First-principles data

We ran r2SCAN on As₂CaPt₂Zr [#194] and found that its magnetic moment per atom is 0.0 μ_B/atom.
We ran r2SCAN+rVV10 on Ag16Hg7Sn8TaSe32 [Cm] and found that its magnetic moment per atom is 0.0 μ_B/atom.